First-principles data

HISS run on Al2P (P-3m1) finished: mean atomic volume = 17 Å³/atom
LDA run on Zn3CdMg2O6 (P3m1) finished: mean atomic volume = 10 Å³/atom
r²SCAN run on Sc3Al3PNO6 (Cm) finished: mean atomic volume = 12 Å³/atom
TPSS run on Ti2CAs (P6_3/mmc) finished: mean atomic volume = 13 Å³/atom
r2SCAN-L run on Al2PdPt (Fm-3m) finished: mean atomic volume = 14 Å³/atom
r2SCAN+rVV10 run on RuCoNiAl3 (P4mm), -2% biaxial strain in the (001) plane finished: mean atomic volume = 12 Å³/atom
rev-vdW-DF2 run on TeSe2 (R-3m), +1.5% uniaxial strain along [1-100] finished: mean atomic volume = 28 Å³/atom
HSE run on In2AgNiPd (P3m1), at 8 GPa finished: mean atomic volume = 17 Å³/atom